First-principles data

[DFT-r2SCAN] tetragonal lead titanate (space group P4mm, tetragonal), substitutional Ge impurity at the Ti site: Q_Bader(Ge), q = 0 = 2.48 e
[DFT-r2SCAN] calcium fluoride (space group Fm-3m, cubic), substitutional Ge impurity at the Ca site: Q_Bader(Ge), q = +2 = 2.81 e, Q_Bader(Ge), q = 0 = 1.56 e, Q_Bader(Ge), q = -1 = 0.87 e, Q_Bader(Ge), q = -2 = 0.20 e, Q_Bader(Ge), q = -3 = -0.54 e, Q_Bader(Ge), q = -4 = -1.14 e